Calculated properties

With HSE06 hybrid DFT, we obtain for SrEuAu2P2 in Imm2 (on the lattice of SrCaAu2P2) a net magnetic moment μ of 1.17 Bohr magnetons per atom.

Calculations on Rb2YScS4 in P2/m with HSE06 hybrid DFT yield a crystallographic density Dx of 3.477 g/cm3, an average nearest-neighbor distance ⟨dNN⟩ of 2.820 Å, an a-axis lattice constant of 6.857 Å, a lattice parameter b of 3.961 Å, a unit-cell parameter c of 7.950 Å and a conventional unit cell angle β of 106.7 degrees.

Calculations on CsTaOBrF3 in P1 with HSE06+D3(BJ) yield a calculated energy gap of 4.41 eV.

In the lab, unstrained SrO (NaCl structure, Fm-3m) shows a smallest direct gap of 5.79 eV (2 K, at X). Calculations on rock-salt strontium oxide (+3.6% shear strain between [001] and [110]) with N12 yield a calculated min. direct gap of 3.431 eV.

Calculations on CsZnInBr6 in P312 with DFT (PBEsol) yield a static k value of 8.0.

Calculations on SrYInSnO6 in R3 with DFT (PBEsol) yield an atomic volume of 14.0 Å^3/atom.

Calculations on MgYNi2Bi2 in P-3m1 with DFT (PBEsol) yield a near-Fermi-level density of states (DOS, window half-width ≈ 0.2 eV) of 0.422 states/eV per atom, a G_VRH of 30.25 GPa, a Young's modulus E in the Hill approximation of 81.22 GPa, a C11 of 147.0 GPa, a C12 of 83.11 GPa and a C13 of 55.83 GPa.

With DFT (PBEsol), we obtain for In2ZrF6 in C2/m (+2% uniaxial strain along [100]) (remark: without LO-TO splitting) a highest Γ-point phonon frequency of 565 cm-1.

With r2SCAN meta-GGA, we obtain for HfZr3N4 in Pmmm a calculated energy gap of 0.00 eV.

Calculations on Ba4SSe3 in P4/mmm with PET-OMat-S (machine-learned potential) (remark: without LO-TO splitting) yield a highest Γ-point phonon frequency of 188 cm-1.

Calculations on CaPtTe in I4_1md with WC yield a ΔEf of -0.97 eV atom⁻¹.

With r2SCAN+rVV10, we obtain for ZrTaC2 in P-3m1 an atomic volume of 12.0 Å^3/atom.

Calculations on cubic zirconium carbide with DFT-LDA yield a near-Fermi-level density of states (DOS, window half-width ≈ 0.2 eV) of 0.155 states/eV per atom and a mean Fermi velocity ⟨vF⟩ of 5.568 10⁵ m/s.

Experimentally, CuInS2 (I-42d) has a thermal conductivity of 0.037 W/(cm K), or 3.7 W/(m K) (chalcopyrite). Calculations on chalcopyrite CuInS2 in I-42d with DFT (PBEsol) yield a lowest q = 0 optical phonon frequency ν_opt (minus sign if imaginary) of 72.38 cm-1, a mean phonon thermal conductivity κph at a temperature of 300 K of 11.74 W/m-K, a phonon thermal conductivity κph in the plane normal to c at room temperature of 11.52 W/m-K, a κL along the c axis at room temperature of 12.18 W/m-K and an average κL at room temperature (isotopically pure) of 11.81 W/m-K.

Calculations on A15 V3Ga in Pm-3n (+1.8% shear strain between [110] and [001]) with r2SCAN meta-GGA (remark: without LO-TO splitting) yield a highest Γ-point phonon frequency of 265 cm-1.

Calculations on La2PdZnAs2O2 in P-4m2 (+1.6% biaxial strain in the (110) plane) with DFT-LDA yield a near-Fermi-level density of states (DOS, window half-width ≈ 0.2 eV) of 0.468 states/eV per atom.

Calculations on WMoO6 in R3m (at 2 GPa) with revPBE0 (remark: without LO-TO splitting) yield a highest Γ-point phonon frequency of 1097 cm-1.

With r2SCAN meta-GGA, we obtain for Al3GaSe6 in Cm a hole eff. mass (directional harmonic avg.) of 0.574 m₀, a highest zone-center phonon frequency of the computed cell of 447.1 cm-1 and an energy of mixing ΔE_mix (reference states: Ga2Se3 and Al2Se3, both in space group I41md) of 1.479 meV per atom.

With r2SCAN meta-GGA, we obtain for BaSr in Pm-3m (remark: without LO-TO splitting) a highest Γ-point phonon frequency of 90 cm-1.

Calculations on CdZn5O6 in Pmm2 with r2SCAN meta-GGA yield a calculated energy gap of 0.81 eV.

With r2SCAN meta-GGA, we obtain for CaTlAlS4 in Cmcm an atomic volume of 24.6 Å^3/atom.

Calculations on Sc2Ge in P4/nmm with r2SCAN meta-GGA yield a ρλ along the c-axis of 35.79 10⁻¹⁶ Ω m².

With PBEsol+DMFT, we obtain for Zr2NiAl in Pmm2 a maximum long-time d-shell magnetic moment in the paramagnetic phase of 0.140 μB, a maximum instantaneous local moment of a d shell of 1.057 μB and a mass enhancement m*/m of 1.151.

Calculations on Pd3Cu in I4/mmm with PET-OMat-S (machine-learned potential) yield an atomic volume of 14.5 Å^3/atom.